The (1 1 0) face of AuGaAl (P4mm) (t_film = 8.6 Å) was studied in PBEsol, where its specific surface energy equals 0.8 J/m^2.

The (1 0 1) face of Ti4NbRu5 (P4/m) (t_film = 11.2 Å) was studied in PBEsol, where its specific surface energy equals 3.1 J/m^2.

The (1 1 0) face of BeCo (Pm-3m) (t_film = 5.5 Å) was studied in PBE, where its specific surface energy equals 2.7 J/m^2.

Within PBE, the (10-10) face of w-BN (P6_3mc) (t_film = 19.9 Å) is found to have a specific surface energy of 1.9 J/m^2.